Calculated properties

CaYIr4 (F-43m, #216) by HISS => volume 17.5 Å³/atom
SrMg2As2 (I4/mmm, #139) by PBEsol => volume 23.8 Å³/atom